Computed values

Calculations on cubic Ti8C6N (Fm-3m, cubic) with r²SCAN yield a phonon-limited resistivity at 300 K of 28.4 μΩ cm. With r²SCAN, we obtain for hexagonal Co3HoB2 (P6/mmm, hexagonal) a phonon-limited resistivity at 300 K of 16.8 μΩ cm. Calculations on cubic AlMgLi2 (F-43m, cubic) with r²SCAN yield a phonon-limited resistivity at 300 K of 7.8 μΩ cm. With r²SCAN, we obtain for tetragonal AuPt2CaB (P4mm, tetragonal) a phonon-limited resistivity at 300 K of 7.6 μΩ cm. Calculations on cubic Sc5MgO8 (F-43m, cubic) with r²SCAN yield a phonon-limited resistivity at 300 K of 51.6 μΩ cm. With r²SCAN, we obtain for Sc3Zn2Al6Ge (Pmmm) a phonon-limited resistivity at 300 K of 11.3 μΩ cm. Calculations on hexagonal Sn7Ga3Dy6 (P-6, hexagonal) with GGA-PBEsol yield a phonon-limited resistivity at 300 K of 25.1 μΩ cm. Calculations on Na2Ca2N (P-3m1) with GGA-PBEsol yield a phonon-limited resistivity at 300 K of 7.7 μΩ cm. With r²SCAN, we obtain for CaB4 (P4/mbm) a phonon-limited resistivity at 300 K of 25.6 μΩ cm. Calculations on PrCu2Ga3 (P6/mmm) with r²SCAN yield a phonon-limited resistivity at 300 K of 17.9 μΩ cm. With r²SCAN, we obtain for cubic BeLi (Fd-3m, cubic) a phonon-limited resistivity at 300 K of 7.9 μΩ cm. Calculations on cubic BeNi2Si (Fm-3m, cubic) with r²SCAN yield a phonon-limited resistivity at 300 K of 7.9 μΩ cm.